Formula; Symmetry; Case; Method; Remark; Result
SnCr2ZnO6; #146; substitutional fluorine impurity at the oxygen site (F_{O}) (site 2 of 2), 1/24 substitution; PBEsol; doubtful: the moment doesn't fit the electron count, so bands are partly filled on this k-mesh; "theoretical widest gap near the Fermi level 0.794 eV; theoretical gap between filled and empty levels 0.000 eV"
RuMnCaP2; #22; -; PBEsol; -; "lattice constant a 5.596 Å; lattice constant b 5.597 Å; lattice constant c 9.623 Å; density 5.687 g/cm³; mean distance to the nearest neighbour 2.435 Å; mean distance from Mn to its 4 nearest neighbours 2.275 Å"
B4PN3; #44; -; RPA@r²SCAN; doubtful: the cell and its end members may not have kept one structure; energy of mixing from BN and BP in the Fmm2 structure 295.2 meV/atom
BaAs2P; #12; (001) facet, 13.5 Å slab; HSEsol; -; ionization potential 4.14 eV